Task: estimate the PBEsol + Landauer transport result for the C atom occupying a grain-boundary interstice in hcp Ru, asymmetric 70° boundary, (10 -6 -4 1)/(8 -6 -2 -9) (MLIP stability rank 2/94 (rank 1 most stable), solute coverage 0.99 atoms/nm²) (remark: the same calculation in r2SCAN missed its lab check on pure metals' clean boundaries).
Answer: impurity-induced excess boundary resistance (resistance × area) -0.039 fΩ m², resistance–area product (RA) 0.724 fΩ m², mean electron reflectivity seen from the (10 -6 -4 1) grain 50.2 %, mean electron reflectivity seen from the (8 -6 -2 -9) grain 56.2 % and Landauer conductance per unit area 0.7349 ×10¹⁵ S/m²

Q: What does LAK + Landauer transport give for N-decorated Σ3 (112)[1-10] coherent twin boundary of bcc Mo (interstitial, 1.37 solute atoms/nm²) (remark: the same calculation in r2SCAN missed its lab check on pure metals' clean boundaries; may not be converged)?
A: The impurity-induced excess boundary resistance (resistance × area) is 0.1 fΩ m², the resistance–area product (RA) is 0.766 fΩ m², the mean electron reflectivity is 46.9 % and the Landauer conductance per unit area is 0.6121 ×10¹⁵ S/m².

Task: estimate the LAK + Landauer transport result for Al at the Σ13 (431)[-111] symmetric tilt grain boundary in fcc Cu (substituting for Cu, 3.07 solute atoms per nm²) (remark: the same calculation in r2SCAN missed its lab check on pure metals' clean boundaries; may not be converged).
Answer: impurity-induced excess boundary resistance (resistance × area) 0.053 fΩ m², resistance–area product (RA) 0.199 fΩ m², mean electron reflectivity 18.7 % and Landauer conductance per unit area 0.9387 ×10¹⁵ S/m²